Mg₂TiCu in I4/mmm by r2SCAN → E_f 0.04 eV/atom
ordered Cs₀.₂₅Rb₀.₅K₀.₂₅H in P4/mmm, -3% biaxial strain in the (001) plane by revTPSS → strain energy per atom 5.286 meV/atom, avg. in-plane stress (+ = tension) -1.047 GPa
ordered Mg₀.₂₅Hg₀.₇₅S₀.₅Te₀.₅ in Pm, +1.6% biaxial strain in the (001) plane, other dimensions held by r2SCAN → lowest optical-branch frequency at the BZ center (negative for an imaginary mode) 10.01 1/cm
Li2GeSe3 in Imm2 by PBEsol → lowest optical-branch frequency at the BZ center (negative for an imaginary mode) 38.84 1/cm